Simulation summary

DFT (r2SCAN) gives a lead-on-lithium substitution in Li2TlAsS4 [I-42m] (substitution level 1/8) a lattice parameter a of 6.700 angstrom, a cell length c of 8.278 angstrom, an average nearest-neighbor distance at the 4-coordinate dopant site of 2.882 angstrom and a relative change in mean atomic volume of 2.393 %.